DFT-r2SCAN run on ScTiIrZn in F-43m, No. 216 finished: bare Drude plasma energy = 2.36 eV, lowest bulk plasmon energy = 14.53 eV, quasi-static Q_LSPR (−ε_1/ε_2) at 633 nm = 0.01, solar absorptance α_s (opaque) = 46 %, T_lum (film thickness 10 nm) = 36 %, average interband ε₂ between 800 and 2500 nm = 43
DFT-r2SCAN run on monoclinic Ce3Al finished: bare Drude plasma energy = 1.72 eV, minimum Drude plasma frequency over polarization directions = 1.49 eV, lowest bulk plasmon energy = 12.15 eV, quasi-static Q_LSPR (−ε_1/ε_2) at 633 nm = 0.18, solar absorptance α_s (opaque) = 36 %, T_lum (film thickness 10 nm) = 17 %
DFT-r2SCAN run on Fe4CoRhSi2 in P-4m2, No. 115 finished: bare Drude plasma energy = 4.41 eV, lowest bulk plasmon energy = 21.17 eV, quasi-static Q_LSPR (−ε_1/ε_2) at 633 nm = 0.03, solar absorptance α_s (opaque) = 43 %, T_lum (film thickness 10 nm) = 18 %, hyperbolic window width = 0.00 eV
DFT-r2SCAN run on Y3Ag3Zn8 in Immm, No. 71 finished: bare Drude plasma energy = 3.88 eV, minimum Drude plasma frequency over polarization directions = 3.13 eV, lowest bulk plasmon energy = 11.95 eV, quasi-static Q_LSPR (−ε_1/ε_2) at 633 nm = 0.70, solar absorptance α_s (opaque) = 32 %, T_lum (film thickness 10 nm) = 28 %